Compound & Space group & Case & Theory & Lattice constant a [Å] & Lattice constant b [Å] & Lattice constant c [Å] & Density [g/cm³] & Mean distance to the nearest neighbour [Å] & Shortest distance from Ga to its first shell of neighbours [Å] \\
\hline
Ga$_3$AlN$_2$As$_2$ & Cmm2, no. 35 & biaxial ε$_∥$ = -1%, (001) plane & DFT (PBEsol) & 7.042 & 7.117 & 5.135 & 5.342 & 2.094 & 2.054 \\